First-principles data

According to r2SCAN, the monoclinic NiCoSi2 (100) surface (space group P21) (t_film = 4.4 Å) has a workfunction of 4.8 eV. At the r2SCAN+D3(BJ)-ATM level, C substituting for N (next to 4 Sc) in ScAlN2 (space group R3m) (1 in 16) shows a substitution energy of 5.0 eV. At the HSE06 level, the (100) surface of Au5Cu4Ga2 (space group C2/m) (12.8 Å film) (remark: doubtful: it includes the strain energy of another functional's geometry) shows a surface energy σ of 1.1 J m⁻². According to r2SCAN, a Co atom occupying a Rh lattice site in monoclinic In9Rh2 (space group P21/c) (1 in every 8 substituted) has a unit-cell parameter a of 6.997 angstrom, a unit-cell parameter b of 7.048 angstrom, a unit-cell edge length c of 9.741 angstrom, an average distance from the dopant site to its 9 nearest neighbors of 2.745 angstrom and a volume change per atom of -0.468 %. According to HSE06, a (100)-oriented surface of monoclinic iron(II) fluoride (FeF2) (space group C2/m) (t_film = 7.7 Å) (remark: not the ground state) has an ionization energy of 7.1 eV. According to LDA, In substituting for Zn (next to 4 S) in Zn3S2Se (space group I-4m2) (1 in 15) (remark: doubtful) has a net spin magnetic moment per cell of 0.003 μB and a highest spin moment of any atom of 0.000 μB. At the r2SCAN+SOC level, monoclinic SnIn6Ag2 (space group Cm) shows a near-Fermi-level density of states (DOS, window half-width ≈ 0.4 eV) of 0.395 states/eV per atom. According to vdW-DF-cx, a thin (100)-oriented layer of Bi3Pd2Sr2 (roughly 11 angstroms thick, using the ordered phase's crystallographic axes) (remark: doubtful) has a workfunction of 3.2 eV.